First-principles data

scalar-relativistic r2SCAN predicts that an isolated neutral Ne–Al atom pair (lowest-energy spin-unrestricted solution found) (remark: the basis may hold a barely bound electron too tightly) has a number of unpaired electrons (nα − nβ) at r = 0.125 Å of 1.

scalar-relativistic r2SCAN gives an isolated pair of neutral Li and Zr atoms (lowest electronic state found, spin-unrestricted) a number of unpaired electrons (nα − nβ) at r = 0.35 Å of 5, a number of unpaired electrons (nα − nβ) at r = 0.4 Å of 1, a number of unpaired electrons (nα − nβ) at r = 0.45 Å of 1, a number of unpaired electrons (nα − nβ) at r = 0.5 Å of 1, a number of unpaired electrons (nα − nβ) at r = 0.6 Å of 1 and a number of unpaired electrons (nα − nβ) at r = 0.7 Å of 1.

scalar-relativistic r2SCAN gives an isolated neutral S–Pt atom pair (lowest-energy spin-unrestricted solution found) a number of unpaired electrons (nα − nβ) at r = 0.3 Å of 0.00, a number of unpaired electrons (nα − nβ) at r = 0.35 Å of 0.00, a number of unpaired electrons (nα − nβ) at r = 0.4 Å of 0.00, a number of unpaired electrons (nα − nβ) at r = 0.45 Å of 0.00, a number of unpaired electrons (nα − nβ) at r = 0.5 Å of 0.00 and a number of unpaired electrons (nα − nβ) at r = 0.6 Å of 0.00.

scalar-relativistic r2SCAN gives an isolated neutral C–Te atom pair (lowest-energy spin-unrestricted solution found) a number of unpaired electrons (nα − nβ) at r = 0.45 Å of 2, a number of unpaired electrons (nα − nβ) at r = 0.5 Å of 2, a number of unpaired electrons (nα − nβ) at r = 0.6 Å of 2, a number of unpaired electrons (nα − nβ) at r = 0.7 Å of 2, a number of unpaired electrons (nα − nβ) at r = 0.8 Å of 2 and a number of unpaired electrons (nα − nβ) at r = 0.9 Å of 2.

scalar-relativistic r2SCAN predicts that an isolated pair of neutral Cd and Xe atoms (lowest electronic state found, spin-unrestricted) has a number of unpaired electrons (nα − nβ) at r = 2.6 Å of 0.00, a number of unpaired electrons (nα − nβ) at r = 2.8 Å of 0.00, a number of unpaired electrons (nα − nβ) at r = 3 Å of 0.00, a number of unpaired electrons (nα − nβ) at r = 3.25 Å of 0.00, a number of unpaired electrons (nα − nβ) at r = 3.5 Å of 0.00 and a number of unpaired electrons (nα − nβ) at r = 3.75 Å of 0.00.

scalar-relativistic ωB97M-V predicts that an isolated neutral Rb–Pd atom pair (lowest-energy spin-unrestricted solution found) (remark: unlike r2SCAN's) has a number of unpaired electrons (nα − nβ) at r = 0.4 Å of 3.

scalar-relativistic r2SCAN predicts that an isolated neutral As–Mo atom pair (lowest-energy spin-unrestricted solution found) has a number of unpaired electrons (nα − nβ) at r = 0.3 Å of 1, a number of unpaired electrons (nα − nβ) at r = 0.35 Å of 1, a number of unpaired electrons (nα − nβ) at r = 0.4 Å of 1, a number of unpaired electrons (nα − nβ) at r = 0.45 Å of 3, a number of unpaired electrons (nα − nβ) at r = 0.5 Å of 1 and a number of unpaired electrons (nα − nβ) at r = 0.6 Å of 1.

scalar-relativistic ωB97M-V predicts that an isolated pair of neutral Ge and Cs atoms (lowest electronic state found, spin-unrestricted) (remark: unlike r2SCAN's) has a number of unpaired electrons (nα − nβ) at r = 0.5 Å of 3 and a number of unpaired electrons (nα − nβ) at r = 0.6 Å of 1.

scalar-relativistic r2SCAN gives an isolated neutral Pd–Re atom pair (lowest-energy spin-unrestricted solution found) a number of unpaired electrons (nα − nβ) at r = 0.45 Å of 3, a number of unpaired electrons (nα − nβ) at r = 0.5 Å of 3, a number of unpaired electrons (nα − nβ) at r = 0.6 Å of 5, a number of unpaired electrons (nα − nβ) at r = 0.7 Å of 5, a number of unpaired electrons (nα − nβ) at r = 0.8 Å of 3 and a number of unpaired electrons (nα − nβ) at r = 0.9 Å of 3.

scalar-relativistic r2SCAN predicts that an isolated pair of neutral Rb and Ir atoms (lowest electronic state found, spin-unrestricted) has a number of unpaired electrons (nα − nβ) at r = 2.4 Å of 2.

scalar-relativistic ωB97M-V gives an isolated neutral Ti–V atom pair (lowest-energy spin-unrestricted solution found) (remark: unlike r2SCAN's) a number of unpaired electrons (nα − nβ) at r = 1.4 Å of 3.

scalar-relativistic CCSD(T) predicts that an isolated neutral H–Ta atom pair (lowest-energy spin-unrestricted solution found) (remark: unlike r2SCAN's) has a number of unpaired electrons (nα − nβ) at r = 0.15 Å of 4, a number of unpaired electrons (nα − nβ) at r = 0.2 Å of 4, a number of unpaired electrons (nα − nβ) at r = 0.25 Å of 4, a number of unpaired electrons (nα − nβ) at r = 0.3 Å of 4, a number of unpaired electrons (nα − nβ) at r = 0.35 Å of 4 and a number of unpaired electrons (nα − nβ) at r = 0.4 Å of 4.

scalar-relativistic ωB97M-V gives an isolated pair of neutral F and Ne atoms (lowest electronic state found, spin-unrestricted) (remark: unlike r2SCAN's) a number of unpaired electrons (nα − nβ) at r = 0.3 Å of 3 and a number of unpaired electrons (nα − nβ) at r = 0.4 Å of 1.

scalar-relativistic r2SCAN gives an isolated neutral Cs–Hf atom pair (lowest-energy spin-unrestricted solution found) (remark: spin-contaminated, so the true ground state's may differ) a number of unpaired electrons (nα − nβ) at r = 0.5 Å of 1.

scalar-relativistic r2SCAN gives an isolated neutral B–Na atom pair (lowest-energy spin-unrestricted solution found) a number of unpaired electrons (nα − nβ) at r = 1.2 Å of 2, a number of unpaired electrons (nα − nβ) at r = 1.3 Å of 2, a number of unpaired electrons (nα − nβ) at r = 1.4 Å of 2, a number of unpaired electrons (nα − nβ) at r = 1.5 Å of 2, a number of unpaired electrons (nα − nβ) at r = 1.6 Å of 2 and a number of unpaired electrons (nα − nβ) at r = 1.8 Å of 2.

scalar-relativistic LDA gives an isolated neutral Na–Cr atom pair (lowest-energy spin-unrestricted solution found) (remark: unlike r2SCAN's) a number of unpaired electrons (nα − nβ) at r = 0.5 Å of 1, a number of unpaired electrons (nα − nβ) at r = 0.6 Å of 1 and a number of unpaired electrons (nα − nβ) at r = 0.7 Å of 1.

scalar-relativistic r2SCAN predicts that an isolated neutral Y–Lu atom pair (lowest-energy spin-unrestricted solution found) has a number of unpaired electrons (nα − nβ) at r = 0.35 Å of 2, a number of unpaired electrons (nα − nβ) at r = 0.4 Å of 2, a number of unpaired electrons (nα − nβ) at r = 0.45 Å of 2, a number of unpaired electrons (nα − nβ) at r = 0.5 Å of 2, a number of unpaired electrons (nα − nβ) at r = 0.6 Å of 2 and a number of unpaired electrons (nα − nβ) at r = 0.7 Å of 2.

scalar-relativistic ωB97M-V gives an isolated neutral Al–Cd atom pair (lowest-energy spin-unrestricted solution found) (remark: unlike r2SCAN's) a number of unpaired electrons (nα − nβ) at r = 1.4 Å of 1 and a number of unpaired electrons (nα − nβ) at r = 1.5 Å of 1.

scalar-relativistic r2SCAN gives an isolated neutral H–Cd atom pair (lowest-energy spin-unrestricted solution found) a number of unpaired electrons (nα − nβ) at r = 0.6 Å of 1, a number of unpaired electrons (nα − nβ) at r = 0.7 Å of 1, a number of unpaired electrons (nα − nβ) at r = 0.8 Å of 1, a number of unpaired electrons (nα − nβ) at r = 0.9 Å of 1, a number of unpaired electrons (nα − nβ) at r = 1 Å of 1 and a number of unpaired electrons (nα − nβ) at r = 1.1 Å of 1.

scalar-relativistic Hartree-Fock predicts that an isolated neutral Na–Rb atom pair (lowest-energy spin-unrestricted solution found) (remark: unlike r2SCAN's) has a number of unpaired electrons (nα − nβ) at r = 0.9 Å of 2.

scalar-relativistic LDA gives an isolated neutral As–Nb atom pair (lowest-energy spin-unrestricted solution found) (remark: unlike r2SCAN's) a number of unpaired electrons (nα − nβ) at r = 1.1 Å of 0.00.

scalar-relativistic r2SCAN gives an isolated neutral Si–I atom pair (lowest-energy spin-unrestricted solution found) a number of unpaired electrons (nα − nβ) at r = 1.2 Å of 1, a number of unpaired electrons (nα − nβ) at r = 1.3 Å of 1, a number of unpaired electrons (nα − nβ) at r = 1.4 Å of 1, a number of unpaired electrons (nα − nβ) at r = 1.5 Å of 1, a number of unpaired electrons (nα − nβ) at r = 1.6 Å of 1 and a number of unpaired electrons (nα − nβ) at r = 1.8 Å of 1.

scalar-relativistic ωB97M-V predicts that an isolated neutral P–Ba atom pair (lowest-energy spin-unrestricted solution found) (remark: unlike r2SCAN's) has a number of unpaired electrons (nα − nβ) at r = 0.25 Å of 5 and a number of unpaired electrons (nα − nβ) at r = 1 Å of 1.

scalar-relativistic r2SCAN predicts that an isolated pair of neutral Xe and W atoms (lowest electronic state found, spin-unrestricted) has a number of unpaired electrons (nα − nβ) at r = 3 Å of 6 and a number of unpaired electrons (nα − nβ) at r = 3.25 Å of 6.

scalar-relativistic r2SCAN predicts that the Cr–Cr pair (neutral atoms, isolated) (lowest-energy spin-unrestricted solution found) has a number of unpaired electrons (nα − nβ) at r = 0.2 Å of 4, a number of unpaired electrons (nα − nβ) at r = 0.25 Å of 0.00, a number of unpaired electrons (nα − nβ) at r = 0.3 Å of 0.00, a number of unpaired electrons (nα − nβ) at r = 0.35 Å of 0.00, a number of unpaired electrons (nα − nβ) at r = 0.4 Å of 2 and a number of unpaired electrons (nα − nβ) at r = 0.45 Å of 2.

scalar-relativistic LDA predicts that an isolated neutral Sc–Bi atom pair (lowest-energy spin-unrestricted solution found) (remark: unlike r2SCAN's) has a number of unpaired electrons (nα − nβ) at r = 1.5 Å of 0.00 and a number of unpaired electrons (nα − nβ) at r = 1.6 Å of 0.00.

scalar-relativistic Hartree-Fock predicts that an isolated pair of neutral Mn and Ba atoms (lowest electronic state found, spin-unrestricted) (remark: unlike r2SCAN's) has a number of unpaired electrons (nα − nβ) at r = 1.4 Å of 3, a number of unpaired electrons (nα − nβ) at r = 1.5 Å of 3, a number of unpaired electrons (nα − nβ) at r = 1.6 Å of 3, a number of unpaired electrons (nα − nβ) at r = 2.4 Å of 7 and a number of unpaired electrons (nα − nβ) at r = 2.6 Å of 7.

scalar-relativistic Hartree-Fock gives an isolated neutral F–Ca atom pair (lowest-energy spin-unrestricted solution found) (remark: unlike r2SCAN's) a number of unpaired electrons (nα − nβ) at r = 0.35 Å of 3.

scalar-relativistic r2SCAN gives an isolated neutral Cd–I atom pair (lowest-energy spin-unrestricted solution found) a number of unpaired electrons (nα − nβ) at r = 2.4 Å of 1 and a number of unpaired electrons (nα − nβ) at r = 2.6 Å of 1.

scalar-relativistic MP2 predicts that an isolated pair of neutral Cr and Os atoms (lowest electronic state found, spin-unrestricted) (remark: unlike r2SCAN's) has a number of unpaired electrons (nα − nβ) at r = 0.45 Å of 4 and a number of unpaired electrons (nα − nβ) at r = 1.8 Å of 0.00.

scalar-relativistic PBE0 gives an isolated neutral Ti–Zr atom pair (lowest-energy spin-unrestricted solution found) (remark: unlike r2SCAN's) a number of unpaired electrons (nα − nβ) at r = 1.2 Å of 2, a number of unpaired electrons (nα − nβ) at r = 1.3 Å of 2, a number of unpaired electrons (nα − nβ) at r = 1.4 Å of 2, a number of unpaired electrons (nα − nβ) at r = 1.5 Å of 2 and a number of unpaired electrons (nα − nβ) at r = 1.6 Å of 2.

scalar-relativistic r2SCAN gives an isolated neutral P–Cu atom pair (lowest-energy spin-unrestricted solution found) a number of unpaired electrons (nα − nβ) at r = 1.4 Å of 2, a number of unpaired electrons (nα − nβ) at r = 1.5 Å of 2, a number of unpaired electrons (nα − nβ) at r = 1.6 Å of 2, a number of unpaired electrons (nα − nβ) at r = 1.8 Å of 2 and a number of unpaired electrons (nα − nβ) at r = 2 Å of 2.